{"compound": "Mg2TaN3", "space_group": "Cmc21, no. 36", "method": "r2SCAN", "hydrostatic piezoelectric charge coefficient [pC/N]": 6.1, "algebraically smallest principal piezoelectric strain constant under a polar-axis field [pC/N]": -11.3, "largest shear piezoelectric strain constant [pC/N]": 28.4, "k²_max (thickness-shear mode) [%]": 22.1, "sensor FOM (clamped thin film) [GV/m]": 15.9}
{"compound": "w-BN", "space_group": "P63mc", "method": "r2SCAN", "hydrostatic piezoelectric charge coefficient [pC/N]": 0.2, "algebraically smallest principal piezoelectric strain constant under a polar-axis field [pC/N]": -0.5, "largest shear piezoelectric strain constant [pC/N]": 1.5, "k²_max (thickness-shear mode) [%]": 1.5}